Simulation summary

hybrid DFT (HSE06) gives Al on Si's site next to interstitial Fe in diamond cubic Si (space group Fd-3m) (charge +1, spin 2, about Cs symmetry, nucleus: Si with 4 Si at 2.34 to 2.36 Å, 4.81 Å from the atom with the most spin, mean of 2 alike) (remark: the isotropic part lacks core polarization) an isotropic HFCC of ²⁹Si of -3.65 MHz and an axial spin-dipolar term b of the ²⁹Si A-tensor (A∥ = a_iso + 2b) of -1.32 MHz.